First-principles data

formula  case  method  remark  result
Hf(N(CH3)2)3Cp/HfN(100) (Hf/N termination)  -  optB88-vdW//rev-vdW-DF2  the same calculation in rev-vdW-DF2 missed its lab check; some starts fell apart, so it may be short-lived  E_form vs. Hf(N(CH3)2)3Cp(g) -2.65 eV; formation energy w.r.t. Hf(s) + CH4(g) + NH3(g) + H2(g) 6.11 eV
aqueous [MoO2(C3H2O4)(C3H3O4)(H2O)]⁻  distorted octahedral, singlet, ligand bound by 3 carboxyl O, protonated at carboxyl O; ligand, in any protonation state: malonate  ωB97M-V/SMD//B3LYP-D4 with no outer waters  -  smallest Wiberg index between molybdenum and a coordinated carboxyl oxygen 0.38; largest molybdenum–carboxyl oxygen Wiberg bond order 0.57; min. Wiberg BO for Mo–O(oxo) 1.75; highest WBI among the Mo–oxo bonds 1.80; Mo–O(water) Wiberg bond order 0.17